Computed values

Q: What does r²SCAN-D4//PBE0-D3(BJ) give for the gas-phase reaction Zn(NMe2)(OiPr) → Zn(NMe2) + OiPr (remark: not checked against measurements)?
A: The bond dissociation enthalpy (BDE) at 298 K is 341.8 kJ mol⁻¹.

Q: What does PBE0-D3(BJ)//ωB97X-D3(BJ) give for the gas-phase dissociative ionization e⁻ + Zr(OMe)4(OH2) → Zr(OMe)3(OH2) + OCH3⁺ (rearranged) + 2 e⁻ (remark: not checked against measurements)?
A: The thermochemical onset at 0 K is 12.01 eV.

Q: What does r²SCAN+rVV10 with PBEsol's Born charges and ε∞ give for TiO2 (structure type: anatase) ((001) thin film, -1% in-plane biaxial strain, I41/amd, ideal anatase setting with a ≤ b, single domain, clamped cell, 0 K) (remark: this method missed its lab check)?
A: The effective dielectric constant perpendicular to the film plane over a ±1 MV/cm field range is 27.8, the out-of-plane induced polarization at 1 MV/cm is 2.37 μC/cm² and the stored energy density U (E = 1 MV/cm, out of plane) is 1.19 J/cm³.

Task: estimate the optB88-vdW//rev-vdW-DF2 result for the dissociation of adsorbed SiH into adsorbed H and Si on Ir(111) (remark: the same calculation in rev-vdW-DF2 missed its lab check; the saddle is mainly another motion than the bond's breaking).
Answer: forward barrier Ea,fwd, referenced to the adsorbed reactant 0.71 eV